Relaxed structures from a DFT study of these cases:
- a Ga dangling bond (backed by three N) with Ge in place of the Ga near the interface of SiO2 on the polar faces of Al0.25Ga0.75N
- a Ga dangling bond (backed by three N) near the interface of SiO2 on the polar faces of Al0.25Ga0.75N

They can include metastable forms and reference structures, such as a clean host or a free molecule. Learned potentials proposed many of the starting structures, and made any amorphous part.

A periodic cell (Al20Ga58GeH5N75O73Si33, charge -2), relaxed in r2SCAN:
265
Lattice="11.4786 0 0 -0.4415 11.4701 0 0.8757 -0.6175 24.9292" pbc="T T T"
N 2.258 8.843 0.408
N 8.455 7.185 0.477
N 9.358 4.157 0.642
N 5.388 7.926 0.65
N 4.581 11.056 0.553
N 6.203 4.892 0.708
N 3.256 5.716 0.678
N 0.116 6.446 0.657
N 1.827 0.409 0.83
N 7.179 1.902 0.831
N 0.991 3.393 0.809
N 10.712 9.563 0.802
N 7.74 10.32 0.796
N 10.33 1.137 0.892
N 4.087 2.698 0.923
Ga 7.989 5.406 1.233
Ga 1.877 7.029 1.233
Ga 10.254 7.713 1.211
Ga 4.053 9.292 1.192
Ga 6.749 0.083 1.324
Ga 3.696 0.847 1.28
Ga 11.11 4.699 1.306
Al 4.978 6.171 1.349
Ga 7.176 8.516 1.29
Al 1.006 10.063 1.258
Al 0.549 1.657 1.433
Ga 8.965 2.394 1.376
Ga 2.74 3.976 1.401
Al 9.441 10.855 1.399
Ga 5.865 3.169 1.474
N 3.673 0.854 3.244
N 11.118 4.689 3.241
N 7.981 5.446 3.207
N 4.957 6.216 3.241
N 1.925 7.011 3.207
N 10.225 7.719 3.173
N 7.106 8.485 3.223
N 4.056 9.223 3.179
N 1.05 9.982 3.16
N 6.721 0.09 3.263
N 0.576 1.648 3.286
N 8.919 2.408 3.308
N 2.757 3.999 3.324
N 9.391 10.796 3.262
N 5.856 3.207 3.378
Ga 0.115 6.48 3.849
Al 5.37 7.986 3.846
Ga 10.727 9.503 3.834
Ga 1.897 0.327 3.857
Ga 10.269 1.125 3.898
Ga 7.156 1.876 3.946
Ga 4.068 2.652 3.929
Ga 0.98 3.44 3.926
Ga 9.342 4.21 3.902
Al 6.266 4.974 3.904
Al 3.211 5.748 3.886
Ga 8.463 7.22 3.866
Al 2.329 8.758 3.852
Ga 7.608 10.276 3.89
Ga 4.517 11.02 3.894
N 5.352 8.021 5.744
N 1.875 0.337 5.786
N 10.252 1.117 5.815
N 0.94 3.451 5.845
N 9.386 4.217 5.835
N 6.265 4.969 5.789
N 3.176 5.754 5.776
N 0.135 6.449 5.801
N 8.46 7.239 5.801
N 2.346 8.734 5.756
N 10.707 9.51 5.761
N 7.556 10.31 5.827
N 4.532 11.006 5.844
N 7.128 1.841 5.87
N 4.053 2.646 5.857
Ga 0.549 1.624 6.442
Ga 8.92 2.401 6.438
Al 11.126 4.702 6.438
Al 1.874 6.986 6.406
Ga 10.244 7.735 6.425
Al 4.073 9.248 6.433
Ga 0.992 10.017 6.434
Ga 9.367 10.782 6.419
Al 6.697 0.086 6.457
Ga 3.632 0.836 6.474
Ga 5.832 3.186 6.487
Ga 2.726 3.962 6.455
Ga 8.019 5.462 6.504
Ga 4.948 6.242 6.498
Ga 7.117 8.504 6.47
N 6.681 0.109 8.336
N 8.905 2.394 8.345
N 11.118 4.672 8.309
N 1.874 6.963 8.283
N 10.209 7.742 8.339
N 4.114 9.22 8.323
N 9.356 10.775 8.33
N 3.592 0.874 8.417
N 0.561 1.585 8.359
N 5.793 3.224 8.432
N 2.759 3.92 8.383
N 7.968 5.435 8.443
N 7.08 8.475 8.413
N 0.977 10.069 8.359
N 4.994 6.231 8.475
Ga 10.232 1.1 8.947
Ga 0.073 6.479 8.934
Al 1.833 0.333 9.02
Ga 7.141 1.899 9.011
Al 4.049 2.666 8.959
Ga 0.968 3.392 9.013
Ga 9.356 4.17 9.015
Ga 2.3 8.773 8.977
Ga 7.581 10.284 8.97
Ga 4.492 11.011 9.008
Al 6.259 4.95 9.144
Ga 3.196 5.703 9.057
Ga 8.467 7.236 9.091
Al 5.366 7.997 9.12
Ga 10.687 9.508 9.055
N 10.211 1.127 10.849
N 4.039 2.677 10.811
N 11.582 6.516 10.838
N 2.338 8.685 10.849
N 1.82 0.425 10.879
N 7.195 1.906 10.938
N 0.93 3.347 10.939
N 9.376 4.11 10.927
N 10.571 9.487 10.949
N 7.56 10.314 10.875
N 3.14 5.712 11.048
N 8.472 7.221 11.014
N 4.443 10.988 10.996
N 6.264 4.928 11.103
N 5.344 8.038 11.062
Al 1.822 7.007 11.243
Ga 3.584 0.889 11.273
Ga 9.33 10.816 11.442
Ga 6.676 0.125 11.518
Al 0.483 1.569 11.488
Al 8.945 2.37 11.547
Ga 11.154 4.715 11.482
Ga 5.779 3.078 11.597
Ga 7.17 8.539 11.631
Ga 2.687 3.871 11.662
Ga 8.12 5.417 11.688
Al 3.92 9.223 11.652
Ga 4.927 6.234 11.803
Ge 10.264 7.795 11.936
Ga 0.909 10.014 12.142
O 11.655 1.19 13.149
O 5.326 2.172 13.145
H 2.737 3.724 13.183
O 11.416 5.15 13.228
O 6.882 -0.107 13.281
O 9.182 2.172 13.26
O 3.335 9.024 13.286
O 8.717 5.281 13.408
O 7.568 8.924 13.393
O 4.987 6.218 13.652
O 9.07 11.094 13.692
Si 10.246 1.158 13.92
Si 7.513 10.415 13.987
Si 10.132 5.268 14.18
Si 5.402 2.379 14.73
Si 3.276 9.166 14.885
O 6.497 3.573 14.974
Si 4.369 6.321 15.135
O 3.889 2.712 15.223
O 10.283 4.044 15.24
O 10.182 6.581 15.18
O 4.285 10.388 15.153
O 3.141 5.239 15.269
O 10.643 1.49 15.464
O 3.743 7.76 15.492
O 6.992 10.454 15.533
O 5.909 1.164 15.674
O 1.292 3.223 15.658
Si 2.82 3.751 15.824
O 1.899 9.449 15.756
Si 5.518 11.045 15.931
Si 11.196 2.95 15.967
O 7.984 5.493 16.102
Si 7.336 3.994 16.275
O 5.418 6.193 16.398
Si 9.12 6.649 16.376
O 8.709 8.226 16.604
O 10.957 9.676 16.718
O 8.384 2.88 16.808
Si 1.037 9.38 17.12
O 3.1 3.806 17.405
Si 9.518 9.376 17.421
O 6.276 4.067 17.519
O 5.225 10.666 17.472
O 10.863 3.025 17.572
O 8.618 10.699 17.744
Si 5.843 5.591 17.845
O 9.706 6.223 17.836
O 1.113 7.954 17.951
Si 9.335 2.902 18.128
O 1.557 10.537 18.174
O 7.136 6.214 18.658
Si 3.253 4.627 18.758
O 4.562 5.59 18.823
O 9.93 8.869 18.914
Si 5.556 -0.376 19.009
O 9.176 1.548 18.985
O 1.971 5.587 18.955
Si 8.676 5.743 18.997
Si 8.606 0.048 19.093
O 8.878 4.133 19.101
O 4.59 0.926 19.158
Si 1.508 7.096 19.283
O 7.04 0.099 19.404
Si 1.786 -0.365 19.684
O 3.438 3.454 19.84
O 4.607 9.774 19.841
O 2.155 1.197 19.884
O 2.748 7.862 19.984
Si 3.628 1.874 20.071
O 11.298 10.855 20.123
Si 10.082 9.809 20.228
O 9.113 6.446 20.382
O 11.764 6.863 20.354
O 8.782 10.74 20.384
Si 3.384 9.157 20.712
O 2.259 10.317 20.763
Si 10.376 7.114 21.134
O 10.262 8.71 21.379
O 4.309 1.901 21.532
O 5.757 -0.259 22.083
O 3.67 8.701 22.256
Si 5.226 1.155 22.601
O 10.218 6.477 22.66
O 6.168 8.628 23.12
O 5.327 4.174 23.199
O 11.483 4.23 23.25
O 1.56 7.309 23.186
O 10.157 1.908 23.339
O 8.759 4.099 23.324
O 2.731 4.716 23.295
O 6.43 1.93 23.366
O 7.415 6.261 23.365
O 8.17 -0.56 23.527
O 1.52 0.886 23.452
O 4.685 6.598 23.491
O 8.742 8.339 23.502
Si 2.677 8.395 23.522
Ga 5.987 10.357 23.514
Ga 1.156 5.573 23.639
O 1.955 9.868 23.62
O 10.307 10.366 23.584
O 4.102 0.642 23.732
Ga 7 3.718 23.703
Si 8.969 6.76 23.67
Ga 11.254 0.604 23.85
Si 10.181 3.453 23.757
Si 4.183 5.074 23.808
Si 6.149 7.228 23.804
Si 2.677 -0.057 24.004
Si 8.835 9.864 23.959
H 8.011 1.257 24.735
H 1.895 2.764 24.713
H 11.537 9.035 24.71
H 5.055 2.132 24.841

A periodic cell (Al20Ga58GeH5N75O73Si33, charge +4), relaxed in r2SCAN:
265
Lattice="11.4786 0 0 -0.4415 11.4701 0 0.8757 -0.6175 24.9292" pbc="T T T"
N 2.311 8.811 0.439
N 8.503 7.148 0.496
N 4.63 11.04 0.597
N 9.416 4.13 0.694
N 6.255 4.875 0.749
N 3.309 5.686 0.725
N 0.171 6.419 0.706
N 5.427 7.908 0.683
N 1.892 0.386 0.866
N 10.378 1.101 0.939
N 7.231 1.877 0.871
N 4.137 2.661 0.946
N 1.042 3.365 0.861
N 10.76 9.531 0.86
N 7.785 10.303 0.864
Ga 10.3 7.682 1.233
Ga 4.1 9.271 1.217
Ga 3.747 0.815 1.323
Ga 11.168 4.673 1.342
Ga 8.049 5.384 1.263
Ga 1.93 7.009 1.265
Ga 7.227 8.487 1.306
Al 1.061 10.034 1.279
Ga 6.798 0.059 1.366
Ga 9.021 2.365 1.404
Ga 2.794 3.943 1.431
Al 5.03 6.155 1.383
Al 9.491 10.821 1.445
Al 0.605 1.625 1.457
Ga 5.915 3.144 1.489
N 10.292 7.682 3.225
N 4.122 9.193 3.226
N 1.116 9.95 3.207
N 6.787 0.052 3.318
N 3.736 0.817 3.298
N 0.635 1.603 3.332
N 11.188 4.654 3.301
N 8.052 5.408 3.252
N 5.024 6.183 3.284
N 1.989 6.978 3.264
N 7.176 8.448 3.263
N 9.458 10.76 3.326
N 8.992 2.363 3.36
N 5.923 3.166 3.409
N 2.824 3.957 3.367
Ga 1.96 0.288 3.889
Ga 10.34 1.082 3.947
Ga 4.136 2.612 3.949
Ga 1.05 3.392 3.947
Ga 9.407 4.169 3.925
Al 6.333 4.936 3.921
Al 3.281 5.71 3.907
Ga 0.187 6.447 3.875
Ga 8.528 7.185 3.89
Al 5.44 7.954 3.867
Al 2.4 8.728 3.883
Ga 10.801 9.467 3.861
Ga 7.676 10.233 3.922
Ga 4.584 10.981 3.926
Ga 7.222 1.834 3.973
N 1.95 0.295 5.848
N 6.343 4.923 5.823
N 3.256 5.707 5.816
N 5.436 7.987 5.785
N 2.423 8.705 5.821
N 10.794 9.47 5.824
N 10.341 1.063 5.894
N 7.213 1.793 5.918
N 4.131 2.599 5.896
N 1.017 3.388 5.888
N 9.458 4.158 5.884
N 0.21 6.403 5.873
N 8.538 7.196 5.855
N 7.647 10.263 5.891
N 4.616 10.969 5.897
Al 11.201 4.636 6.439
Al 1.966 6.947 6.409
Ga 10.315 7.7 6.429
Al 6.782 0.039 6.494
Ga 3.715 0.793 6.494
Ga 0.636 1.576 6.501
Ga 8.997 2.345 6.475
Ga 5.909 3.138 6.49
Ga 2.8 3.91 6.454
Ga 8.092 5.411 6.508
Ga 5.033 6.206 6.492
Ga 7.191 8.462 6.497
Al 4.164 9.216 6.455
Ga 1.073 9.986 6.464
Ga 9.449 10.731 6.462
N 11.2 4.598 8.342
N 1.986 6.924 8.324
N 6.79 0.046 8.398
N 9.003 2.318 8.41
N 2.821 3.859 8.406
N 10.296 7.709 8.405
N 4.212 9.187 8.375
N 9.473 10.697 8.424
N 3.68 0.823 8.459
N 0.668 1.529 8.467
N 5.873 3.164 8.452
N 8.052 5.383 8.482
N 5.091 6.2 8.492
N 7.168 8.424 8.481
N 1.071 10.038 8.465
Ga 0.176 6.407 8.798
Ga 2.424 8.736 8.923
Ga 10.334 1.029 9.017
Ga 7.215 1.849 9.029
Al 4.126 2.609 8.956
Ga 9.427 4.106 9.014
Ga 3.324 5.619 9.005
Ga 7.685 10.227 9.029
Ga 4.583 10.995 9.043
Al 1.971 0.311 9.101
Ga 1.051 3.341 9.056
Al 6.322 4.888 9.123
Ga 8.532 7.176 9.062
Ga 10.8 9.456 9.052
Al 5.451 7.959 9.154
N 0.233 6.456 10.729
N 4.071 2.661 10.803
N 10.327 0.998 10.928
N 2.416 8.66 10.866
N 7.737 10.22 10.947
N 7.26 1.859 10.979
N 9.438 4.055 10.956
N 3.243 5.66 11.003
N 4.554 10.979 11.031
N 1.977 0.318 11.059
N 0.975 3.303 11.066
N 6.293 4.869 11.078
Al 1.969 6.927 11.081
N 8.622 7.156 11.073
N 5.4 8.029 11.156
N 10.841 9.324 11.359
Ga 6.815 0.055 11.528
Ga 11.173 4.678 11.457
Ga 3.817 0.937 11.571
Al 0.554 1.481 11.628
Al 9.023 2.284 11.552
Ga 5.818 3.012 11.602
Ge 10.389 7.468 11.594
Ga 2.784 3.855 11.663
Ga 8.088 5.287 11.665
Ga 7.242 8.508 11.732
Al 3.997 9.297 11.683
Ga 1.25 9.976 11.716
Ga 9.44 10.732 11.691
Ga 4.996 6.179 11.82
O 10.759 6.093 12.894
O 5.065 1.939 13.057
O 2.658 9.764 13.122
O 9.253 2.115 13.243
H 2.8 3.809 13.198
O 6.932 -0.185 13.287
O 11.693 0.963 13.252
O 8.384 5.203 13.435
O 7.67 8.863 13.477
O 5.015 6.11 13.637
O 9.09 11.042 13.789
Si 10.261 1.122 14.001
Si 9.78 5.526 14.142
Si 7.516 10.355 14.086
O 3.245 7.729 14.607
Si 5.2 2.279 14.672
Si 2.974 9.309 14.725
O 6.297 3.495 14.755
O 10.48 4.241 14.79
O 4.354 10.095 14.933
Si 4.135 6.407 14.963
O 9.824 6.786 15.137
O 3.729 2.698 15.188
O 3.021 5.233 15.165
O 10.546 1.662 15.488
O 5.682 1.039 15.571
O 1.197 3.27 15.611
O 6.899 10.431 15.578
Si 2.712 3.78 15.826
O 1.838 9.58 15.831
Si 11.087 3.165 15.863
O 7.623 5.728 15.892
Si 5.371 10.93 15.881
Si 7.028 4.188 16.039
Si 8.753 6.849 16.343
O 4.982 6.644 16.354
O 8.159 3.187 16.601
O 8.481 8.432 16.591
O 10.865 9.683 16.634
O 5.871 4.339 17.163
Si 0.908 9.43 17.179
O 10.585 3.433 17.383
O 2.926 3.912 17.395
Si 9.419 9.515 17.376
O 4.896 10.595 17.377
O 8.61 10.898 17.598
Si 5.531 5.838 17.697
O 9.381 6.323 17.731
O 1.032 7.965 17.901
Si 9.074 3.151 17.958
O 1.361 10.561 18.268
O 6.859 6.379 18.503
O 8.97 1.752 18.732
Si 3.078 4.694 18.784
O 4.336 5.719 18.763
Si 5.397 -0.353 18.907
Si 8.492 0.226 18.913
Si 8.374 5.884 18.931
O 9.825 9.039 18.873
O 8.526 4.273 19.001
O 6.906 0.149 19.123
O 4.447 0.957 19.077
O 1.779 5.616 19.056
Si 1.355 7.16 19.296
Si 1.659 -0.325 19.789
O 3.363 3.488 19.811
O 2.042 1.241 19.929
O 4.52 9.846 19.852
Si 3.527 1.901 20.036
O 2.604 7.934 19.982
O 9.103 -0.485 20.241
Si 9.894 9.953 20.22
O 8.874 6.559 20.302
O 11.549 7.062 20.3
O 11.2 10.887 20.304
Si 3.295 9.196 20.713
O 2.2 10.382 20.83
Si 10.14 7.227 21.064
O 9.885 8.807 21.351
O 4.27 1.875 21.48
O 5.919 -0.184 22.08
O 3.655 8.713 22.243
Si 5.196 1.172 22.554
O 10.117 6.512 22.563
O 5.372 4.163 23.216
O 1.599 7.27 23.217
O 6.114 8.623 23.158
O 6.372 2.006 23.328
O 11.5 4.251 23.287
O 10.185 1.886 23.412
O 8.826 4.118 23.369
O 2.762 4.64 23.36
O 7.401 6.206 23.402
O 1.554 0.87 23.521
O 4.707 6.554 23.509
Si 2.705 8.372 23.535
O 8.204 -0.577 23.583
O 8.664 8.299 23.616
Ga 6.016 10.359 23.553
O 4.145 0.562 23.691
Ga 7.072 3.82 23.728
Ga 1.208 5.547 23.662
Si 8.966 6.718 23.681
O 1.958 9.827 23.689
O 10.342 10.31 23.659
Si 10.232 3.438 23.8
Si 6.161 7.215 23.834
Ga 11.286 0.562 23.859
Si 4.201 5.041 23.86
Si 2.711 -0.095 24.032
Si 8.857 9.83 24.019
H 8.098 1.223 24.774
H 1.942 2.739 24.763
H 11.579 9.01 24.768
H 5.098 2.084 24.862

A periodic cell (Al20Ga58GeH5N75O73Si33, charge +2), relaxed in r2SCAN:
265
Lattice="11.4786 0 0 -0.4415 11.4701 0 0.8757 -0.6175 24.9292" pbc="T T T"
N 8.507 7.136 0.496
N 2.315 8.807 0.452
N 4.636 11.034 0.592
N 9.42 4.121 0.698
N 3.309 5.685 0.73
N 0.177 6.413 0.716
N 5.433 7.9 0.691
N 6.254 4.859 0.759
N 1.893 0.381 0.871
N 10.387 1.099 0.941
N 7.24 1.87 0.88
N 1.048 3.359 0.86
N 10.767 9.526 0.857
N 7.794 10.297 0.863
N 4.147 2.661 0.964
Ga 10.304 7.674 1.229
Ga 4.107 9.269 1.209
Ga 3.755 0.812 1.306
Ga 11.17 4.665 1.34
Ga 8.045 5.368 1.251
Ga 1.937 7.002 1.263
Ga 7.232 8.482 1.297
Al 1.068 10.031 1.274
Ga 6.802 0.052 1.353
Ga 9.028 2.356 1.409
Ga 2.801 3.94 1.425
Al 5.034 6.141 1.376
Al 9.499 10.822 1.438
Al 0.607 1.619 1.459
Ga 5.924 3.134 1.502
N 10.292 7.681 3.227
N 4.124 9.19 3.229
N 1.118 9.946 3.207
N 6.791 0.05 3.316
N 3.739 0.814 3.294
N 0.642 1.602 3.332
N 11.187 4.649 3.301
N 8.052 5.407 3.253
N 5.024 6.181 3.286
N 1.99 6.976 3.271
N 7.178 8.446 3.261
N 9.463 10.757 3.323
N 8.991 2.362 3.366
N 5.925 3.163 3.424
N 2.824 3.956 3.37
Ga 10.801 9.465 3.85
Ga 1.965 0.289 3.875
Ga 10.342 1.084 3.933
Ga 4.136 2.61 3.939
Ga 1.05 3.39 3.941
Ga 9.406 4.167 3.919
Al 6.335 4.933 3.913
Al 3.281 5.707 3.9
Ga 0.186 6.441 3.864
Ga 8.527 7.181 3.878
Al 5.442 7.952 3.855
Al 2.401 8.726 3.874
Ga 7.678 10.234 3.907
Ga 4.588 10.983 3.912
Ga 7.226 1.832 3.969
N 1.951 0.294 5.841
N 6.342 4.923 5.822
N 3.255 5.707 5.817
N 5.436 7.986 5.782
N 2.425 8.703 5.822
N 10.794 9.469 5.821
N 10.34 1.064 5.888
N 7.211 1.792 5.921
N 4.128 2.599 5.894
N 1.014 3.389 5.887
N 9.455 4.161 5.886
N 0.21 6.402 5.876
N 8.536 7.196 5.854
N 7.645 10.264 5.888
N 4.617 10.969 5.896
Ga 2.798 3.906 6.443
Al 11.198 4.632 6.431
Al 1.965 6.945 6.4
Ga 10.314 7.697 6.409
Al 4.167 9.217 6.441
Ga 1.074 9.988 6.442
Ga 9.449 10.734 6.441
Al 6.784 0.04 6.481
Ga 3.715 0.792 6.479
Ga 0.635 1.575 6.484
Ga 8.998 2.344 6.461
Ga 5.909 3.135 6.477
Ga 8.093 5.409 6.497
Ga 5.035 6.205 6.478
Ga 7.194 8.463 6.482
N 11.196 4.599 8.337
N 1.984 6.926 8.327
N 6.788 0.048 8.393
N 9.001 2.321 8.404
N 5.87 3.168 8.447
N 2.819 3.86 8.399
N 10.291 7.71 8.397
N 4.213 9.188 8.368
N 9.469 10.701 8.414
N 3.676 0.823 8.453
N 0.666 1.53 8.457
N 8.049 5.386 8.481
N 5.091 6.202 8.487
N 7.165 8.427 8.477
N 1.07 10.04 8.454
Ga 0.169 6.406 8.778
Al 4.123 2.611 8.944
Ga 2.424 8.741 8.904
Ga 10.332 1.034 9.001
Ga 7.213 1.854 9.013
Ga 1.05 3.341 9.043
Ga 9.423 4.107 9.001
Ga 3.326 5.614 8.995
Ga 8.527 7.178 9.049
Ga 10.796 9.46 9.009
Ga 7.683 10.23 9.014
Ga 4.582 10.999 9.026
Al 1.966 0.314 9.081
Al 6.319 4.89 9.112
Al 5.45 7.959 9.141
N 0.227 6.459 10.715
N 4.068 2.662 10.79
N 10.323 1.001 10.918
N 9.436 4.058 10.95
N 2.414 8.665 10.854
N 7.735 10.223 10.937
N 1.97 0.316 11.047
N 7.258 1.863 10.969
N 3.241 5.663 10.993
Al 1.968 6.928 11.037
N 4.552 10.98 11.024
N 0.972 3.303 11.052
N 6.29 4.874 11.075
N 8.621 7.16 11.069
N 5.398 8.031 11.152
Ga 11.175 4.678 11.435
N 10.84 9.325 11.368
Ga 6.814 0.059 11.516
Ga 3.808 0.938 11.538
Al 9.021 2.287 11.538
Al 0.55 1.488 11.611
Ga 5.812 3.014 11.586
Ge 10.39 7.472 11.582
Ga 2.781 3.855 11.669
Ga 8.088 5.29 11.653
Ga 7.241 8.512 11.723
Al 3.995 9.297 11.668
Ga 1.246 9.974 11.701
Ga 9.44 10.733 11.664
Ga 4.987 6.178 11.813
O 10.766 6.095 12.886
O 5.073 1.955 13.053
O 2.659 9.756 13.118
O 11.694 0.976 13.241
O 9.252 2.123 13.234
H 2.802 3.811 13.193
O 6.934 -0.173 13.277
O 8.388 5.215 13.427
O 7.664 8.873 13.472
O 5.006 6.112 13.635
O 9.09 11.051 13.79
Si 10.261 1.129 13.987
Si 9.786 5.533 14.129
Si 7.515 10.368 14.076
O 3.261 7.741 14.628
Si 5.207 2.295 14.662
O 6.307 3.51 14.747
Si 2.983 9.32 14.722
O 10.48 4.25 14.789
O 4.355 10.122 14.926
Si 4.142 6.411 14.97
O 9.834 6.792 15.128
O 3.74 2.713 15.19
O 3.026 5.25 15.203
O 10.552 1.67 15.474
O 5.697 1.059 15.564
O 1.202 3.284 15.608
O 6.902 10.443 15.571
Si 2.722 3.788 15.837
O 1.851 9.591 15.833
Si 11.093 3.17 15.855
O 7.636 5.733 15.886
Si 5.376 10.951 15.879
Si 7.038 4.196 16.032
Si 8.766 6.853 16.336
O 5.007 6.651 16.352
O 8.166 3.19 16.592
O 8.5 8.437 16.587
O 10.886 9.689 16.633
O 5.884 4.341 17.158
Si 0.928 9.435 17.188
O 10.59 3.427 17.377
O 2.93 3.875 17.409
Si 9.44 9.519 17.375
O 4.902 10.617 17.371
O 8.629 10.901 17.591
Si 5.536 5.838 17.695
O 9.391 6.32 17.722
O 1.042 7.965 17.901
Si 9.077 3.148 17.952
O 1.383 10.571 18.269
O 6.867 6.379 18.495
O 8.967 1.749 18.723
Si 3.088 4.669 18.792
O 4.341 5.705 18.754
Si 5.407 -0.374 18.922
Si 8.505 0.217 18.915
Si 8.381 5.887 18.925
O 9.845 9.043 18.867
O 8.533 4.274 18.99
O 1.787 5.6 19.039
O 6.926 0.114 19.123
O 4.475 0.944 19.114
Si 1.365 7.145 19.295
Si 1.697 -0.328 19.804
O 3.385 3.48 19.829
O 4.522 9.792 19.804
O 2.089 1.232 19.973
O 2.612 7.911 19.976
Si 3.578 1.897 20.096
O 9.134 -0.485 20.235
Si 9.924 9.95 20.222
O 8.879 6.568 20.287
O 11.55 7.037 20.285
O 11.227 10.887 20.294
Si 3.32 9.167 20.713
O 2.225 10.352 20.826
Si 10.149 7.214 21.068
O 9.914 8.798 21.34
O 4.347 1.907 21.514
O 5.81 -0.256 22.076
O 3.669 8.664 22.227
O 10.105 6.486 22.548
Si 5.258 1.154 22.595
O 5.372 4.172 23.235
O 1.591 7.28 23.232
O 6.151 8.617 23.166
O 11.485 4.271 23.291
O 6.458 1.919 23.386
O 10.211 1.891 23.392
O 8.802 4.101 23.402
O 2.768 4.659 23.357
O 7.401 6.223 23.396
O 1.561 0.851 23.507
O 4.678 6.59 23.547
Si 2.731 8.354 23.535
Ga 6.033 10.36 23.513
O 8.721 8.294 23.616
O 10.356 10.311 23.647
O 7.781 10.882 23.576
O 4.146 0.626 23.737
Ga 7.037 3.697 23.729
Ga 1.213 5.547 23.678
Si 8.961 6.706 23.68
O 2.021 9.829 23.681
Si 10.227 3.437 23.803
Si 4.218 5.048 23.85
Si 6.156 7.212 23.837
Ga 11.294 0.562 23.88
Si 2.733 -0.086 24.034
Si 8.877 9.827 24.015
H 8.078 1.225 24.782
H 1.952 2.728 24.763
H 11.585 9.004 24.764
H 5.122 2.087 24.879
